Simulation summary

* W/W via interface, bcc (110) on both sides, with 12.3 Cl atoms/nm² at the interface, stack order bottom → top, close-packed rows ∥: r²SCAN (remark: an idealized interface; a lower structure may exist) mean Bader charge of the interlayer's Cl atoms -0.62 e, shortest Cl-W contact 2.46 Å
* fcc Cu(001)/Cl/fcc Cu(001) junction with 7 Cl atoms per nm², stack order bottom → top, close-packed rows ∥: r²SCAN (remark: an idealized interface) mean Bader charge of the interlayer's Cl atoms -0.61 e, shortest Cl-Cu contact 2.43 Å